HfCp2Me2 adsorbed on bare Ru(0001), coverage 0.99 per nm², reacted: split into HfC11H13 (on Ru) and CH3 (on Ru), 1 Hf-C bond opened and 1 Hf-H bond formed by r2SCAN+rVV10 (remark: this method missed its lab check; other products may be lower) -> reactive adsorption energy from the gas (negative if exothermic) -3.02 eV
SiH2I2 adsorbed on bare bixbyite-structured Y2O3(111), coverage 0.52 per nm², reacted: split into SiH2I (on O and Y) and I (on Y), 1 I-Si bond opened by r2SCAN+rVV10 (remark: not checked against measurements; other products may be lower) -> reactive adsorption energy from the gas (negative if exothermic) -4.40 eV
HCl/GaN(10-10) with Ga–F capping on every top Ga and N–H capping on every top N, coverage 1.01 per nm², reacted: split into Cl (on Ga) and HF (with F from the surface, unbound), 1 Cl-H bond opened by RPBE-D3//r2SCAN+rVV10 (remark: not checked against measurements; other products may be lower) -> reactive adsorption energy from the gas (negative if exothermic) -0.76 eV
HCOOH on Co(0001) with every fcc hollow filled by H, coverage 1.19 per nm², reacted: CH3O2 (with H from the surface, on Co) by vdW-DF2 (remark: not checked against measurements; other products may be lower) -> reactive adsorption energy from the gas (negative if exothermic) -0.01 eV
Al(CH3)3 on a clean Pt(111) slab, coverage 0.94 per nm², reacted: split into AlCH3 (on Pt) and 2 × CH3 (on Pt), 2 Al-C bonds opened by vdW-DF2 (remark: the same calculation in r2SCAN+rVV10 missed its lab check; counts from the monomer, though the vapour can be largely dimers; other products may be lower) -> reactive adsorption energy from the gas (negative if exothermic) -2.68 eV
SiH2 on Si(100)-(2×1) where every dimer carries one OH on one atom and one H on the other, the OH always on the same side of the row, coverage 0.85 per nm², reacted: SiOH3 (with OH from the surface, on Si) by ωB97M-V//r2SCAN+rVV10 (remark: not checked against measurements; other products may be lower) -> reactive adsorption energy from the gas (negative if exothermic) -2.93 eV
XeF2 adsorbed on Mo(110), with half a layer of O in threefold hollows (2×1), coverage 0.89 per nm², reacted: split into Xe (unbound) and 2 × F (on Mo), 2 Xe-F bonds opened by rev-vdW-DF2 (remark: not checked against measurements) -> reactive adsorption energy from the gas (negative if exothermic) -6.24 eV
F2 on amorphous Al2O3 (7.2 F per nm²), coverage 0.90 per nm², reacted: split into 2 × F (on Al), 1 F-F bond opened by ωB97M-V//r2SCAN+rVV10 (remark: not checked against measurements; one small patch, and a learned potential made the glass; the surface is metastable, as it has a lower form; other products may be lower) -> reactive adsorption energy from the gas (negative if exothermic) -3.21 eV
acetone adsorbed on amorphous SiO2 with 4.1 F per nm², coverage 0.69 per nm², reacted: its O on 1 Si, 1 of its C on 1 O, inserted into a surface bond, and in the surface 1 Si-O bond opened by r2SCAN+rVV10 (remark: not checked against measurements; one small patch, and a learned potential made the glass; the surface is metastable, as it has a lower form; other products may be lower) -> reactive adsorption energy from the gas (negative if exothermic) -1.00 eV
CF2 on an aminated monoclinic HfO2(001) slab with 3.8 bridging NH2 and 3.8 bridging OH per nm², coverage 0.95 per nm², reacted: CHF2 (with H from the surface, on N) by HSE06-D3//r2SCAN+rVV10 (remark: not checked against measurements; the surface is metastable, as it has a lower form; other products may be lower) -> reactive adsorption energy from the gas (negative if exothermic) -2.90 eV
SO2 adsorbed on the clean C54 TiSi2(001) surface, coverage 0.64 per nm², reacted: split into 2 × O (on Si and Ti) and S (on Si and Ti), 2 S-O bonds opened by r2SCAN+rVV10 (remark: not checked against measurements; the thin slab distorts; the surface is metastable, as it has a lower form; other products may be lower) -> reactive adsorption energy from the gas (negative if exothermic) -7.01 eV
NF3 adsorbed on bare Ge(100), with buckled dimers (p(2×2)), coverage 0.78 per nm², reacted: split into NF2 (on Ge) and F (on Ge), 1 F-N bond opened by rev-vdW-DF2//r2SCAN+rVV10 (remark: the same calculation in r2SCAN+rVV10 missed its lab check; other products may be lower) -> reactive adsorption energy from the gas (negative if exothermic) -3.16 eV
HfBr4 on an a-Si3N4 slab with 4.3 NH2 and 4.3 NH per nm², coverage 0.86 per nm², reacted: split into HfBr3 (on N) and Br (on Si), 1 Br-Hf bond opened by RPBE-D3//r2SCAN+rVV10 (remark: not checked against measurements; one small patch, and a learned potential made the glass; the surface is metastable, as it has a lower form; other products may be lower) -> reactive adsorption energy from the gas (negative if exothermic) -2.36 eV
O2 adsorbed on Si0.5Ge0.5(100) with OH on the Si and H on the Ge of each dimer, on alternate sides of the row, coverage 0.82 per nm², reacted: 2 of its O on 1 Si, inserted into a surface bond, and in the surface 1 Si-Si bond opened by RPBE-D3//r2SCAN+rVV10 (remark: not checked against measurements; one random arrangement of the alloy; other products may be lower) -> reactive adsorption energy from the gas (negative if exothermic) -1.95 eV
adsorbed SiHCl3 on a bare β-Ga2O3 (010) surface, coverage 0.73 per nm², reacted: split into SiHCl2 (on Ga and O) and Cl (on Ga), 1 Si-Cl bond opened by HSE06-D3//r2SCAN+rVV10 (remark: not checked against measurements; the surface is metastable, as it has a lower form; other products may be lower) -> reactive adsorption energy from the gas (negative if exothermic) -3.45 eV
SF6(ads) on clean Ir(111), coverage 0.98 per nm², reacted: split into SF3 (on Ir) and 3 × F (on Ir), 3 S-F bonds opened by r2SCAN+rVV10 (remark: this method missed its lab check; other products may be lower) -> reactive adsorption energy from the gas (negative if exothermic) -1.85 eV
MoO2Cl2 adsorbed on the fluorinated wurtzite ZnO(10-10) surface with a surface F density of 11.9 nm⁻², coverage 0.75 per nm², reacted: split into MoO2Cl (on F, O and Zn) and Cl (on Zn), 1 Mo-Cl bond opened by HSE06-D3//r2SCAN+rVV10 (remark: not checked against measurements; the surface is metastable, as it has a lower form; other products may be lower) -> reactive adsorption energy from the gas (negative if exothermic) -1.57 eV
ZnEt2 adsorbed on bare amorphous InGaZnO4, coverage 0.86 per nm², reacted: split into ZnC2H5 (on O) and C2H5 (on In), 1 Zn-C bond opened by RPBE-D3//r2SCAN+rVV10 (remark: not checked against measurements; one small patch, and a learned potential made the glass; other products may be lower) -> reactive adsorption energy from the gas (negative if exothermic) -2.44 eV
SiHCl3 on p(2×1)-O/W(110), 0.5 ML O in threefold hollows, coverage 0.88 per nm², reacted: split into SiHCl2 (on O) and Cl (on W), 1 Si-Cl bond opened by vdW-DF2 (remark: not checked against measurements; other products may be lower) -> reactive adsorption energy from the gas (negative if exothermic) -1.09 eV
AlCl3(ads) on clean Rh(111), coverage 1.01 per nm², reacted: split into AlCl2 (on Rh) and Cl (on Rh), 1 Al-Cl bond opened by rev-vdW-DF2 (remark: the same calculation in r2SCAN+rVV10 missed its lab check; counts from the monomer, though the vapour can be largely dimers; other products may be lower) -> reactive adsorption energy from the gas (negative if exothermic) -2.28 eV
O3 adsorbed on bare Ta(110), coverage 0.81 per nm², reacted: split into 3 × O (on Ta), 2 O-O bonds opened by r2SCAN+rVV10 (remark: this method missed its lab check) -> reactive adsorption energy from the gas (negative if exothermic) -18.03 eV
HNMe2 adsorbed on hydroxylated anatase TiO2(001), with 4.7 terminal OH per nm², coverage 0.78 per nm², reacted: C2H8N (with H from the surface, unbound) by RPBE-D3//r2SCAN+rVV10 (remark: not checked against measurements; the real surface's reconstruction is left out; other products may be lower) -> reactive adsorption energy from the gas (negative if exothermic) -1.36 eV
SiH(NMe2)3 adsorbed on bare Ni(111), coverage 1.20 per nm², reacted: split into SiC6H18N3 (on Ni) and H (on Ni), 1 Si-H bond opened by rev-vdW-DF2 (remark: the same calculation in r2SCAN+rVV10 missed its lab check; other products may be lower) -> reactive adsorption energy from the gas (negative if exothermic) -2.40 eV
H2S on clean AlN(10-10), coverage 1.08 per nm², reacted: split into SH (on Al) and H (on N), 1 S-H bond opened by HSE06-D3//r2SCAN+rVV10 (remark: not checked against measurements) -> reactive adsorption energy from the gas (negative if exothermic) -3.04 eV
Si2Cl6 adsorption on hydroxylated hexagonal La2O3(0001), OH coverage 10.0 nm⁻², coverage 0.83 per nm², reacted: split into Si2Cl5 (on O) and Cl (on La), 1 Si-Cl bond opened by rev-vdW-DF2//r2SCAN+rVV10 (remark: not checked against measurements; one of several forms of this termination; the surface is metastable, as it has a lower form; other products may be lower) -> reactive adsorption energy from the gas (negative if exothermic) -2.90 eV
HCl on clean IrO2(110), coverage 0.83 per nm², reacted: split into Cl (on Ir) and H (on O), 1 Cl-H bond opened by r2SCAN+rVV10 (remark: this method missed its lab check; the thin slab distorts; other products may be lower) -> reactive adsorption energy from the gas (negative if exothermic) -3.00 eV
atomic Cl adsorbed on zinc-blende ZnS(110), with one H2S for each top Zn, a third of them split into SH and H, coverage 0.82 per nm², reacted: on 1 Zn, H2S came loose from the slab, and in the surface 1 S-Zn bond opened by rev-vdW-DF2//r2SCAN+rVV10 (remark: not checked against measurements; the surface is metastable, as it has a lower form; other products may be lower) -> reactive adsorption energy from the gas (negative if exothermic) -1.86 eV
HCl adsorbate on bixbyite In2O3(111) bearing 3.4 bridging F per nm² from fluorination, coverage 0.56 per nm², reacted: split into Cl (on In) and H (on O), 1 Cl-H bond opened by rev-vdW-DF2//r2SCAN+rVV10 (remark: not checked against measurements; other products may be lower) -> reactive adsorption energy from the gas (negative if exothermic) -1.50 eV
Ni(EtCp)2 adsorbed on bare Cu(111), coverage 0.67 per nm², reacted: split into NiC7H9 (on Cu) and C7H9 (on Cu), 5 Ni-C bonds opened by rev-vdW-DF2 (remark: the same calculation in r2SCAN+rVV10 missed its lab check; other products may be lower) -> reactive adsorption energy from the gas (negative if exothermic) -2.30 eV
HfCl4 on clean Ta-terminated θ-TaN(0001), coverage 1.12 per nm², reacted: split into HfCl2 (on Ta) and 2 × Cl (on Ta), 2 Hf-Cl bonds opened by rev-vdW-DF2 (remark: the same calculation in r2SCAN+rVV10 missed its lab check; the surface is metastable, as it has a lower form; other products may be lower) -> reactive adsorption energy from the gas (negative if exothermic) -3.83 eV
BCl3 adsorption on fluorinated rutile-phase SnO2(110) (4.7 F_t and 4.7 F_br per nm²), coverage 0.78 per nm², reacted: split into BFCl2 (with F from the surface, unbound) and Cl (on Sn), 1 B-Cl bond opened by RPBE-D3//r2SCAN+rVV10 (remark: not checked against measurements; depends on the slab's thickness; other products may be lower) -> reactive adsorption energy from the gas (negative if exothermic) -1.06 eV
SiMe3(NHSiMe3) adsorbed on bare RuAl(110), coverage 1.00 per nm², reacted: split into Si2C5H16N (on Ru) and CH3 (on Ru), 1 Si-C bond opened by rev-vdW-DF2 (remark: the same calculation in r2SCAN+rVV10 missed its lab check; other products may be lower) -> reactive adsorption energy from the gas (negative if exothermic) -1.82 eV